Q: What does PBEsol give for cubic MnBa2TeO6 [#225] (+1.5% biaxial strain in the (001) plane) (remark: not the ground state)?
A: The magnetization M is 0.50 Bohr magnetons per atom.

Task: estimate the LDA result for hexagonal NiYGe [#194] (on the lattice of YNiSi).
Answer: magnetization M 0.00 Bohr magnetons per atom

Task: estimate the HSE12s result for EuSi2 [I4/mmm].
Answer: magnetization M 2.34 Bohr magnetons per atom

Q: What does LDA give for tetragonal CoYSi [#129]?
A: The magnetization M is 0.00 Bohr magnetons per atom.

Q: What does r2SCAN give for orthorhombic FeVB2 [#38] (at 10 GPa)?
A: The magnetization M is 0.52 Bohr magnetons per atom.

Q: What does BLYP give for tetragonal MnSr2O2F2 [#139] (remark: not the ground state)?
A: The magnetization M is 0.45 Bohr magnetons per atom.

Q: What does BEEF-vdW give for 1T-MnO2 [P-3m1]?
A: The magnetization M is 1.00 Bohr magnetons per atom.

Q: What does N12 give for orthorhombic TiRuHf2O8 [#65]?
A: The magnetization M is 0.17 Bohr magnetons per atom.

Task: estimate the rSCAN result for Mn2C [I4/mcm].
Answer: magnetization M 1.69 Bohr magnetons per atom

Task: estimate the WC result for tetragonal Ni2AgMo [#119] (on the lattice of MoRuNi2).
Answer: magnetization M 0.00 Bohr magnetons per atom

Q: What does r2SCAN give for Dy2AsO2 [I4/mmm]?
A: The magnetization M is 1.99 Bohr magnetons per atom.

Task: estimate the LAK result for orthorhombic V2HfO [#65].
Answer: magnetization M 0.28 Bohr magnetons per atom

Q: What does r²SCAN+SOC give for L10 MnNi [P4/mmm]?
A: The magnetization M is 2.39 Bohr magnetons per atom.

Q: What does optPBE-vdW give for orthorhombic CdZn2Ti3 [#65]?
A: The magnetization M is 0.34 Bohr magnetons per atom.

Q: What does r2SCAN give for trigonal Mn3HgSeTe3 [#156] (on the lattice of HgZn3SeTe3)?
A: The magnetization M is 1.87 Bohr magnetons per atom.

Task: estimate the TM result for Co4Ni [I4/m].
Answer: magnetization M 1.49 Bohr magnetons per atom